Simulation summary

formula & space group & system & functional & electron affinity [eV] \\
\hline
MgSb2F8 & C2/m & sheet, 1 layer & HSE06+D3 & 1.13 \\